{"formula": "Ir1 La4 Pd1 Te2", "sg": "P2/m", "case": "neutral Te antisite on the Ir site (TeIr), 32-atom cell, from the pure elements", "xc": "vdW-DF3-opt2", "remark": "doubtful: it includes the strain energy of another functional's geometry", "formation energy [eV]": -1.70}
{"formula": "Br1 Po1 Rh1", "case": "neutral Br vacancy (VBr) in a sheet, 36-atom cell, from the pure elements", "xc": "GGA-PBEsol", "formation energy [eV]": 2.58}
{"formula": "Br2 O5 Sb4", "sg": "P2₁/c", "case": "neutral Br vacancy (VBr), 44-atom cell, from the pure elements", "xc": "LDA", "remark": "doubtful: it includes the strain energy of another functional's geometry", "formation energy [eV]": 3.30}
{"formula": "Sc4TeSe3", "sg": "Pmmm", "case": "neutral Se vacancy (site 1 of 2), 32-atom cell, from the pure elements", "xc": "r²SCAN", "formation energy [eV]": 4.06}
{"formula": "Ge1 Nb1 Ti1", "sg": "P6̄2m", "case": "neutral Ge vacancy (VGe) (6-fold site), 27-atom cell, from the pure elements", "xc": "HSE", "remark": "doubtful: it includes the strain energy of another functional's geometry", "formation energy [eV]": 2.34}
{"formula": "Cu1 Ni4 Sc1", "sg": "F4̄3m", "case": "neutral Cu antisite on the Ni site (CuNi), 24-atom cell, from the pure elements", "xc": "GGA-PBEsol", "formation energy [eV]": 0.15}
{"formula": "ScCoP", "sg": "Pnma", "case": "neutral H interstitial, 24-atom cell, from the pure elements", "xc": "MACE-MPA-0 (machine-learned potential)", "formation energy [eV]": 0.21}
{"formula": "K1 Na2 O3 P1 S1", "sg": "Cm", "case": "neutral S vacancy (VS), 32-atom cell, from the pure elements", "xc": "HSE", "remark": "doubtful: it includes the strain energy of another functional's geometry", "formation energy [eV]": 3.19}
{"formula": "Ba1 Ir1 O6 Sc1", "sg": "P312", "case": "neutral Ba self-interstitial (Baᵢ), 27-atom cell, from the pure elements", "xc": "r²SCAN", "remark": "doubtful", "formation energy [eV]": -5.43}
{"formula": "Cr1 F5 Rb2", "sg": "P4/mmm", "case": "neutral Cr vacancy (VCr), 32-atom cell, from the pure elements", "xc": "r²SCAN", "formation energy [eV]": 11.03}
{"formula": "As4 In7 N2 P1", "sg": "Imm2", "case": "neutral P self-interstitial (Pᵢ), 28-atom cell, from the pure elements", "xc": "MACE-MPA-0 (machine-learned potential)", "formation energy [eV]": 0.31}
{"formula": "Sr2Au3AgGa4", "sg": "P-4m2", "case": "neutral Au vacancy (5-fold site), 30-atom cell, from the pure elements", "xc": "HSE", "remark": "doubtful: it includes the strain energy of another functional's geometry", "formation energy [eV]": 1.59}